Crystal	System	Functional	Remark	Transition level below conduction band (0/-2) [eV]	Transition level below conduction band (0/-1) [eV]	Transition level below conduction band (-1/-2) [eV]
interstitially incorporated O2 molecule in amorphous indium-gallium oxide (In:Ga molar ratio of 2:1)	site: beside a void, form at q = 0: triplet O2, metal bonds: none on the first O, In at 2.62 Å on the second O	HSE06 (relaxed in HSE06)	a learned potential made the glass; not checked against measurements, and a related check on crystals missed; one site in one model; the glass itself moved as HSE06 relaxed it	0.79	0.76	0.81